Calculated properties

According to optB86b-vdW, NbMoSeTe3 in #156 (under biaxial strain of -3% in the (0001) plane) (remark: doubtful: a missing or small moment may come from starting with too little spin, or none) has a net spin moment of 0.00 μB per atom.

At the DFT (PBEsol) level, SrLuZn2Si2 in #164 shows a second-order elastic constant C33 of 83.23 GPa, a second-order elastic constant C44 of 44.05 GPa, a Drude ħω_p (rms average over x, y and z) of 3.503 eV, a Drude plasma frequency for light polarized in the basal plane of 4.130 eV, a Drude plasma frequency for light polarized along c of 1.641 eV and a mean ρ_0 × λ over crystal directions of 19.37 10⁻¹⁶ Ω m².

According to PET-MAD-S 1.6 (machine-learned potential), YZrPb in #129 has an average volume per atom of 27.1 Å^3/atom.

According to PET-OMAD-S (machine-learned potential), Ba2In2AgAuSe2Te4 in Amm2 has an average volume per atom of 28.4 Å^3/atom.

According to vdW-DF-cx, MgCu2O3 in Pmmn (remark: doubtful: it includes the strain energy of another functional's geometry) has a heat of formation of -1.38 eV/atom.

According to DFT (PBEsol), BaRu2O6 in #162 has a N(E) within ~0.2 eV of E_F of 0.564 states/eV per atom, a G_H of 33.48 GPa, a modulus of elasticity (Hill average) of 90.07 GPa, a second-order elastic constant C11 of 206.5 GPa, a second-order elastic constant C12 of 134.6 GPa and a second-order elastic constant C13 of 57.45 GPa.

At the r2SCAN meta-GGA level, Ca4Nb2S9 in #176 (remark: without LO-TO splitting) shows a highest phonon wavenumber at q = 0 (without LO–TO splitting) of 429 cm^-1.

At the HSE06 hybrid DFT level, BaYF5 in #123 (under biaxial strain of -1.5% in the (001) plane) shows a calculated band gap of 8.72 eV.

According to DFT (PBEsol), Sr2CN2F2 in P-3m1 has an average electron effective mass of 0.61 m_e.

According to DFT (PBEsol), Cd2HgZnSe4 in #115 has a heat of formation of -0.48 eV/atom.

At the PET-OMAD-S (machine-learned potential) level, Ga3Al2N3As2 in #160 shows a lowest Γ-point phonon frequency excluding acoustic modes (imaginary reported as negative) of 48.41 cm^-1.

At the r2SCAN+D3(BJ) level, ZrS2 (zirconium(IV) sulfide) in #166 (under biaxial strain of +3% in the (0001) plane) shows an average volume per atom of 24.2 Å^3/atom.